{"formula": "clean Si(100) surface with the p(2×2) buckled-dimer reconstruction", "case": "one impact of a neutral 75 eV Ar atom, incident perpendicular to a 0 K slab, targeted 0.1 Å from the uppermost Si atom, undeflected path passing 0.10 Å from a top Si atom and 1.82 Å from one 1.4 Å below the top", "xc": "r2SCAN meta-GGA", "remark": "not checked against measurements; one trajectory, not a mean", "E(relaxed slab) + E(departed species at rest) − E(initial slab) − E(free projectile) [eV]": 9.04}
{"formula": "fluorinated monoclinic HfO2(-111), with 18.3 F per nm²", "case": "one impact of a neutral 25 eV Ar atom, incident along the normal, on a line that passes 1.14 Å from F 1.0 Å above the top and 1.30 Å from Hf 0.5 Å below the top, slab at 0 K", "xc": "RPBE on r2SCAN geometries", "remark": "not checked against measurements; one trajectory, not a mean; too near zero to tell its sign", "E(relaxed slab) + E(departed species at rest) − E(initial slab) − E(free projectile) [eV]": -0.15}